Computed values

When the (3 1 2) facet of PdPb$_2$ in I4/mcm is calculated with r²SCAN+rVV10, the surface energy is 0.8 J/m².

We ran GGA-PBE on the (112) surface of SrPd2P2 in I4/mmm and found that its surface energy is 0.6 J/m².